First-principles data

Task: estimate the r2SCAN+rVV10 in VASP result for H2Se adsorbed on bare C54-TiSi2(001) (coverage 0.64 per nm², intact) (remark: not checked against measurements; the thin slab distorts; the surface is metastable, as it has a lower form; at best metastable, as a reacted form is lower in r2SCAN+rVV10).
Answer: adsorption energy (negative if bound) -0.94 eV

Task: estimate the r2SCAN+rVV10 result for the band of the rock of CH3 bonded to Si (mixed with the antisymmetric Si-C stretch of CH3 bonded to Si; motion of the slab's own bonds; the 3rd highest in wavenumber of 3 such; 9 modes per cell) on α-cristobalite SiO2(101) with 2.4 OSiMe3 and 2.4 OH per nm² (1.6 nm² cell) (remark: such values missed their lab check in r2SCAN+rVV10; one of several forms of this termination; less sure, as it couples to atoms that were held).
Answer: harmonic frequency ω of the band's lowest-frequency mode 670 1/cm and upper end of the band's harmonic frequency range 699 1/cm

Q: What does HSE06 ΔSCF on r2SCAN geometries give for vanadium (V, which isn't a vacancy) on Si's site next to interstitial C in 4H-SiC (space group P63mc) (4H polytype, charge -1, on the Si site with 4 C at 1.88 to 1.89 Å and the C site with 4 Si at 1.89 Å, atom: C with 3 Si at 1.81 to 1.83 Å and 1 V at 2.01 Å, 2.0 Å from the defect) (remark: such values missed their lab check)?
A: The ΔE_B(C 1s) relative to the same site in the perfect lattice is -1.40 eV and the C 1s BE shift referenced to the mean over C sites in the pristine host is -1.43 eV.

Q: What does ωB97M-V//ωB97X-D3(BJ) give for the gas-phase protolysis Sc(N(CH3)2)3 + HI → Sc(N(CH3)2)2I + HN(CH3)2 (remark: this method missed its lab check on transition metals' reaction enthalpies)?
A: The reaction enthalpy ΔH_r (298 K) is -122.0 kJ mol⁻¹, the reaction Gibbs energy Δ_rG at 100 °C and 1 bar is -133.9 kJ mol⁻¹, the reaction Gibbs energy Δ_rG at 200 °C and 1 bar is -137.1 kJ mol⁻¹, the reaction Gibbs energy Δ_rG at 300 °C and 1 bar is -140.1 kJ mol⁻¹ and the reaction Gibbs energy Δ_rG at 400 °C and 1 bar is -142.9 kJ mol⁻¹.

Task: estimate the ωB97M-V/SMD//B3LYP-D4 with no outer waters result for [CeF₂(H₂O)₇]²⁺ dissolved in water (tricapped trigonal prismatic, singlet).
Answer: lowest Ce–F Wiberg bond index 1, WBI_max(Ce–F) 1.01, minimum Ce–water Wiberg bond order 0.30 and largest Wiberg index between cerium and any aqua ligand 0.37

Task: estimate the r2SCAN+rVV10 result for a free-standing (111) slab of polar orthorhombic (Pca21) Hf₀.₅Zr₀.₅O₂ with 6 cation layers (polar axis c, Hf and Zr in alternate planes, with 1 × (OH⁻ added on the positive face and H⁺ added on the negative face), doped with 1 La for Hf and 1 interstitial H per 45 Å² cell, dopants in the outermost cation layer at the polarization's positive face) (remark: not checked against measurements).
Answer: mean effective coordination number (ECoN) of La 6.0, mean distance from La to its bonded neighbours 2.425 angstrom, average net Bader charge per La atom 2.19 e, shortest La–H distance 4.13 angstrom and change in bond vectors far from the dopant atoms (mean) 0.00 angstrom

Task: estimate the RPBE on r2SCAN+rVV10 geometries result for a shorted capacitor of polar (Pca21) Hf0.5Zr0.5O2 (001) between Ti-ended TiN(111) electrodes (8 cation planes thick, ordered alloy, rock-salt TiN strained to fit the film, abrupt single-domain model, polarization counted from cubic fluorite, with Ta in place of the metal of the electrode's first plane at its top interface, at the bottom electrode) (remark: the same calculation in r2SCAN+rVV10 missed its lab check; includes any change in the interface's bonding).
Answer: change in electron Schottky barrier height on polarization reversal (P away from minus toward the electrode) 0.50 eV

Task: estimate the LAK on r2SCAN geometries result for a Zn atom (neighbours O at 1.99, 2.00 and 2.06 Å; H at 1.66 Å; nearest metal Zn at 2.91 Å; 1.66 Å from the defect) at an O vacancy with one H 2.2 Å away (charge -1; as H on metal; the missing O was bonded to 2 In and 1 Zn; the metals nearest to the vacant site are Zn at 1.7 Å, In at 1.7 Å, In at 1.9 Å, Zn at 3.1 Å and Zn at 3.5 Å) in non-crystalline In-Zn oxide of metal composition In:Zn = 1:1 (remark: such values missed their lab check; a learned potential made the glass; it may ionize in a larger cell; metals trap two of the electrons, and in HSE06 such forms are almost never as stable as charge +1).
Answer: C_Q(⁶⁷Zn) 12.1 MHz and asymmetry parameter η of the electric field gradient tensor 0.71